| Formula | Symmetry | Theory | Elastic constant (C24) [GPa] | Elastic constant (C25) [GPa] | Elastic constant (C26) [GPa] | Elastic constant (C34) [GPa] | Elastic constant (C35) [GPa] | Elastic constant (C36) [GPa] |
|---|---|---|---|---|---|---|---|---|
| C₁₂H₂₀Cl₈N₂Ni₃O₂ | P1̄ | r²SCAN+rVV10 | 1.1 | -0.3 | -2.9 | 1.3 | -1.4 | -0.3 |